DFT results

rhombohedral MnV2ZrO6 [R3], Mg replacing vanadium (Mg_V) (site 1 of 2), substitution level 1/8; r2SCAN; net spin magnetisation per cell: 7 μ_B; max. atomic spin moment ms: 4.270 μ_B
LiNbO2 [P63/mmc], Ni substituting for Nb, 1 in 8; AM05+SOC (remark: doubtful: the moment doesn't fit the electron count, so bands are partly filled on this k-mesh); net spin magnetisation per cell: 2.49 μ_B; max. atomic spin moment ms: 0.999 μ_B; largest magnitude of the atomic orbital moment μL: 0.122 μ_B
trigonal TlCdSbCl6 [P312], neutral interstitial H atom (H_i), cell size N_atoms = 27; TASK; net spin magnetisation per cell: 1 μ_B; max. atomic spin moment ms: 0.412 μ_B
monoclinic MgCu2P2O8 [C2], neutral O-site vacancy (V_O) (site 3 of 4), cell size N_atoms = 52; r2SCAN+D3(BJ); net spin magnetisation per cell: 6 μ_B; max. atomic spin moment ms: 0.696 μ_B
hexagonal Mn4ZnN3 [P63/mmc], O replacing N (O_N) (site 1 of 2), x_O = 16.7%; HSE06; net spin magnetisation per cell: 32.64 μ_B; max. atomic spin moment ms: 4.076 μ_B
trigonal Sn2PtS3Se3 [P3m1], Ga replacing Sn (Ga_Sn) (site 1 of 2), x_Ga = 25%; rVV10 (remark: doubtful); net spin magnetisation per cell: 0.154 μ_B; max. atomic spin moment ms: 0.076 μ_B
CsLiCdO2 [C2/m], neutral Cd vacancy, 30-atom cell; PBEsol; net spin magnetisation per cell: 2 μ_B; max. atomic spin moment ms: 0.325 μ_B
orthorhombic BaO8Cl2 [Fddd], F replacing O (F_O) (2-fold site), substitution level 1/32; r2SCAN+D4; net spin magnetisation per cell: 1 μ_B; max. atomic spin moment ms: 0.319 μ_B
tetragonal Tl2PdBr4 [P4/mmm], neutral antisite Br on the Tl sublattice (Br_Tl), cell size N_atoms = 28; BLYP (remark: doubtful: the moment doesn't fit the electron count, so bands are partly filled on this k-mesh); net spin magnetisation per cell: 1.567 μ_B; max. atomic spin moment ms: 0.531 μ_B
K2PdF6 [P-3m1], neutral K vacancy, 27-atom cell; r2SCAN+rVV10; net spin magnetisation per cell: 1 μ_B; max. atomic spin moment ms: 0.140 μ_B
hexagonal ordered MoS0.5Te1.5 [P-6m2], Fe replacing Mo (Fe_Mo) (site 1 of 3), substitution level 1/12; r2SCAN (remark: doubtful: the moment doesn't fit the electron count, so bands are partly filled on this k-mesh); net spin magnetisation per cell: 2.132 μ_B; max. atomic spin moment ms: 3.593 μ_B
orthorhombic UPbO4 [Pbcm], Ga replacing Pb (Ga_Pb), substitution level 1/4; r2SCAN+SOC (remark: doubtful: the moment doesn't fit the electron count, so bands are partly filled on this k-mesh); net spin magnetisation per cell: 0.830 μ_B; max. atomic spin moment ms: 0.494 μ_B; largest magnitude of the atomic orbital moment μL: 0.272 μ_B